First-principles data

Compound	Symmetry	Theory	Density ρ [g/cm3]	Signed distance to the hull of all other phases (positive above) [meV per atom]	Atomisation energy per atom [eV per atom]
Ba3O2Te	Immm	r2SCAN	5.49	17	4.89
Sr(SCN)2	C2/c	r2SCAN	2.52	144	5.21